Relaxed structures from a DFT study of the aqueous equilibrium [Cu(C3H4N2)2(H2O)3]²⁺ + C3H4N2 ⇌ [Cu(C3H4N2)3(H2O)2]²⁺ + H2O; ligand, in any protonation state: imidazole

They can include metastable forms and fragments. Learned potentials proposed many of the starting structures.

A dissolved species (9 C, 1 Cu, 18 H, 6 N and 3 O atoms, charge +2, doublet), relaxed in B3LYP-D4 in a continuum of water:
37
pbc="F F F"
Cu -0.014 -0.41 -0.424
C 2.989 1.96 -2.099
C 1.723 1.749 -1.615
N 1.605 0.424 -1.244
C 2.773 -0.157 -1.492
N 3.63 0.744 -2.01
H 3.48 2.847 -2.489
H 0.902 2.452 -1.506
H 3.024 -1.199 -1.312
C -3.05 -2.185 1.834
C -1.859 -1.518 1.698
N -1.61 -1.323 0.353
C -2.626 -1.857 -0.313
N -3.514 -2.385 0.553
H -3.596 -2.528 2.709
H -1.174 -1.171 2.467
H -2.747 -1.878 -1.393
C 0.509 2.463 2.59
C 0.958 1.461 1.766
N -0.087 1.042 0.969
C -1.146 1.77 1.294
N -0.82 2.639 2.271
H 1.005 3.052 3.356
H 1.948 1.02 1.694
H -2.139 1.692 0.856
O 1.464 -1.878 0.925
O -1.435 0.839 -2.008
O 0.025 -1.929 -1.899
H 0.215 -2.799 -1.51
H 1.006 -2.143 1.737
H -0.934 1.031 -2.816
H 2.213 -1.347 1.237
H -4.381 -2.852 0.294
H 0.71 -1.796 -2.573
H -2.183 0.302 -2.312
H 4.592 0.551 -2.284
H -1.454 3.314 2.696

A dissolved species (9 C, 1 Cu, 16 H, 6 N and 2 O atoms, charge +2, doublet), relaxed in B3LYP-D4 in a continuum of water:
34
pbc="F F F"
Cu 0.41 0.314 -0.354
C 1.767 -3.028 -2.44
C 1.076 -1.847 -2.348
N 1.261 -1.326 -1.081
C 2.042 -2.171 -0.418
N 2.366 -3.208 -1.214
H 1.883 -3.741 -3.252
H 0.466 -1.343 -3.093
H 2.378 -2.063 0.61
C -1.093 4.107 0.527
C -0.07 3.2 0.42
N -0.591 1.997 -0.016
C -1.899 2.168 -0.172
N -2.232 3.433 0.147
H -1.111 5.149 0.834
H 0.99 3.328 0.625
H -2.611 1.415 -0.499
C -2.215 -1.375 2.43
C -1.403 -0.371 1.969
N -0.875 -0.754 0.751
C -1.354 -1.962 0.478
N -2.168 -2.364 1.472
H -2.806 -1.473 3.336
H -1.166 0.586 2.424
H -1.136 -2.557 -0.406
O 1.926 0.605 1.383
O 1.643 1.423 -1.638
H 1.194 2.141 -2.115
H 1.484 1.014 2.143
H -3.174 3.82 0.111
H 2.958 -3.992 -0.945
H -2.665 -3.253 1.502
H 2.631 1.23 1.149
H 2.093 0.897 -2.319

A dissolved species (9 C, 1 Cu, 14 H, 6 N and 1 O atoms, charge +2, doublet), relaxed in B3LYP-D4 in a continuum of water:
31
pbc="F F F"
Cu 0.137 0.487 0.509
C -0.296 -2.085 -2.743
C 0.076 -0.893 -2.179
N -0.19 -0.947 -0.823
C -0.709 -2.144 -0.569
N -0.783 -2.855 -1.709
H -0.261 -2.446 -3.767
H 0.508 -0.013 -2.647
H -1.033 -2.513 0.401
C 3.485 2.083 -1.376
C 2.23 2.193 -0.835
N 1.858 0.958 -0.334
C 2.862 0.119 -0.567
N 3.859 0.771 -1.192
H 4.13 2.808 -1.865
H 1.577 3.061 -0.772
H 2.89 -0.937 -0.307
C -3.789 -0.172 1.69
C -2.827 0.102 0.753
N -1.599 0.157 1.387
C -1.81 -0.083 2.678
N -3.122 -0.286 2.89
H -4.866 -0.293 1.611
H -2.93 0.261 -0.317
H -1.053 -0.116 3.458
O 0.537 1.855 1.988
H -1.14 -3.806 -1.786
H 4.743 0.354 -1.479
H -3.546 -0.492 3.794
H -0.213 2.403 2.272
H 1.275 2.468 1.833

A dissolved species (9 C, 1 Cu, 16 H, 6 N and 2 O atoms, charge +2, doublet), relaxed in B3LYP-D4 in a continuum of water:
34
pbc="F F F"
Cu -0.177 0.059 -0.639
C 0.541 0.456 3.476
C 0.237 0.975 2.243
N 0.193 -0.058 1.328
C 0.466 -1.179 1.987
N 0.684 -0.901 3.286
H 0.666 0.922 4.45
H 0.047 2.006 1.958
H 0.509 -2.179 1.563
C 0.947 4.067 -0.897
C 0.033 3.05 -1.011
N 0.67 1.852 -0.749
C 1.94 2.133 -0.48
N 2.138 3.462 -0.564
H 0.857 5.142 -1.023
H -1.025 3.097 -1.259
H 2.715 1.416 -0.223
C -2.962 -2.967 0.02
C -2.444 -1.714 0.226
N -1.321 -1.565 -0.565
C -1.156 -2.701 -1.234
N -2.133 -3.567 -0.901
H -3.827 -3.473 0.438
H -2.794 -0.921 0.881
H -0.362 -2.92 -1.942
O 1.672 -1.122 -1.413
O -0.891 0.401 -2.576
H 0.914 -1.586 4.003
H 3.027 3.935 -0.408
H -2.233 -4.51 -1.273
H 2.136 -1.536 -0.668
H 2.334 -0.543 -1.821
H -1.141 -0.402 -3.062
H -0.262 0.869 -3.15

A dissolved species with 12 outer waters (9 C, 1 Cu, 42 H, 6 N and 15 O atoms, charge +2, doublet), relaxed in B3LYP-D4 in a continuum of water:
73
pbc="F F F"
Cu -0.758 1.051 -0.194
C 2.204 3.117 -2.314
C 0.954 3.005 -1.759
N 0.836 1.76 -1.178
C 1.986 1.127 -1.369
N 2.836 1.921 -2.053
H 2.69 3.923 -2.857
H 0.142 3.726 -1.74
H 2.23 0.122 -1.038
C -3.671 -0.37 2.491
C -2.712 0.528 2.095
N -2.216 0.143 0.864
C -2.86 -0.966 0.522
N -3.743 -1.304 1.482
H -4.291 -0.427 3.381
H -2.352 1.411 2.612
H -2.72 -1.533 -0.392
C 0.295 3.665 2.939
C 0.405 2.489 2.239
N -0.512 2.498 1.208
C -1.163 3.65 1.274
N -0.701 4.379 2.312
H 0.824 4.047 3.808
H 1.07 1.647 2.404
H -1.953 3.975 0.604
O 0.717 -0.515 1.076
O -2.324 2.451 -1.369
O -1.018 -0.355 -1.727
H -0.616 -1.221 -1.48
H 0.331 -0.844 1.92
H -2.214 2.415 -2.347
H 1.688 -0.666 1.153
H -4.359 -2.114 1.455
H -0.567 -0.076 -2.562
H -3.225 2.116 -1.181
H 3.783 1.67 -2.329
H -1.037 5.303 2.579
O 2.74 -3.426 -0.325
H 3.461 -3.731 -0.895
H 3.089 -2.644 0.169
O -1.77 2.452 -4.08
H -2.494 2.19 -4.668
H -1.103 1.728 -4.158
O -4.894 1.532 -0.623
H -4.989 0.609 -0.906
H -4.828 1.475 0.344
O 3.311 -1.316 1.32
H 4.067 -0.691 1.416
H 3.135 -1.717 2.205
O -0.893 -3.889 1.639
H -1.716 -4.384 1.511
H -0.673 -3.477 0.765
O 1.77 -4.789 1.949
H 0.806 -4.625 1.875
H 2.139 -4.426 1.113
O -0.389 -1.748 3.289
H -0.716 -2.528 2.779
H -1.182 -1.288 3.605
O 2.366 -2.605 3.571
H 1.479 -2.205 3.655
H 2.194 -3.438 3.066
O 0.071 0.413 -4.1
H -0.034 -0.239 -4.838
H 0.998 0.695 -4.123
O 0.077 -2.547 -0.524
H 0.32 -1.801 0.094
H 0.946 -2.959 -0.713
O 5.398 0.487 1.513
H 5.087 1.407 1.506
H 6.012 0.434 0.763
O -0.254 -1.39 -6.121
H -0.881 -1.079 -6.794
H -0.627 -2.231 -5.811

A dissolved species with 12 outer waters (9 C, 1 Cu, 40 H, 6 N and 14 O atoms, charge +2, doublet), relaxed in B3LYP-D4 in a continuum of water:
70
pbc="F F F"
Cu -0.304 0.132 -0.216
C 0.092 -3.032 -2.927
C -0.501 -1.87 -2.496
N 0.052 -1.519 -1.281
C 0.952 -2.447 -0.982
N 1.004 -3.376 -1.954
H -0.054 -3.63 -3.822
H -1.271 -1.27 -2.973
H 1.57 -2.472 -0.089
C -1.037 3.743 1.79
C -0.313 2.592 1.6
N -0.904 1.862 0.59
C -1.96 2.557 0.179
N -2.071 3.699 0.883
H -0.907 4.573 2.48
H 0.581 2.248 2.112
H -2.648 2.264 -0.612
C -1.666 -1.648 3.337
C -1.039 -0.642 2.645
N -1.056 -0.955 1.3
C -1.684 -2.123 1.185
N -2.067 -2.567 2.395
H -1.856 -1.785 4.398
H -0.584 0.27 3.019
H -1.871 -2.657 0.257
O 1.874 0.229 0.656
O 0.121 1.188 -1.917
H 0.444 2.105 -1.722
H 1.91 -0.124 1.557
H -2.813 4.417 0.761
H 1.67 -4.17 -1.968
H -2.578 -3.455 2.581
H 2.228 1.152 0.714
H 0.836 0.761 -2.457
O -6.517 4.462 1.183
H -6.459 3.494 1.172
H -6.826 4.675 2.078
O 4.789 -3.196 -0.943
H 5.649 -3.21 -1.394
H 5.006 -3.326 -0.005
O 2.939 2.723 0.459
H 3.703 2.51 -0.146
H 3.305 3.218 1.207
O 1.21 3.618 -1.437
H 1.781 3.446 -0.648
H 0.663 4.387 -1.219
O -4.078 5.639 0.628
H -4.959 5.231 0.808
H -4.157 6.034 -0.253
O 4.743 1.958 -1.397
H 4.522 1 -1.363
H 4.233 2.289 -2.173
O 3.694 -0.621 -1.249
H 4.067 -1.521 -1.123
H 3.066 -0.466 -0.506
O 3.014 2.77 -3.455
H 2.349 3.182 -2.864
H 2.681 1.859 -3.593
O 3.117 -5.24 -1.877
H 3.763 -4.591 -1.514
H 3.066 -5.945 -1.214
O 2.15 0.088 -3.346
H 2.736 -0.293 -2.641
H 1.837 -0.661 -3.875
O -3.476 -4.947 2.863
H -3.015 -5.573 3.441
H -4.328 -4.753 3.323
O -5.864 -4.36 4.128
H -5.923 -3.421 4.368
H -6.632 -4.511 3.554
